First-principles data

Compound  Space group  Method  K/μ  Longitudinal speed of sound [km/s]  Transverse sound velocity [km/s]  Mean sound velocity vm [km/s]  Debye temp. [K]  Glass limit of κ_lat [W/(m·K)]
In3PO4  P63  r2SCAN  1.15  2.83  1.80  1.98  224  0.52
NbGd3O7  P-1  r2SCAN  1.98  6.01  3.30  3.68  457  1.2